First-principles data

Task: estimate the DD-r2SCAN result for As on Ga's site in zinc-blende GaAs [F-43m] (in its lowest form at each charge).
Answer: isotropic elastic dipole in charge state 0 (positive for lattice expansion) 5.2 eV

Task: estimate the RPBE result for H interstitial at the Σ5 (210)[001] symmetric tilt grain boundary in CsCl-type RuAl (one solute atom per 1.19 nm²) (remark: not checked against measurements).
Answer: change in Griffith work of interfacial separation per solute atom (Rice-Wang, negative if embrittling), solute at the energetically preferred site on either fracture surface -0.73 eV

Task: estimate the r2SCAN+rVV10 result for a free-standing (010) film of 2 cation layers cut from monoclinic (P21/c) Hf0.5Zr0.5O2 (Hf and Zr in alternate planes, bare) (remark: this method missed its lab check; it may have no barrier to the lower form; only metastable).
Answer: interlayer relaxation between cation layers 1 and 2 relative to the bulk (numbered from the surface with the higher vacuum level) -0.8 %

Q: What does RPBE//r2SCAN+rVV10 give for the reaction MoOCl4 → MoCl2* + O* + Cl* + Cl* (in which further bonds part too) on bare W(110) (1.13 nm² cell) (remark: not checked against measurements)?
A: The annealed-surface reaction energy, separated reactants to adsorbed products is -5.63 eV.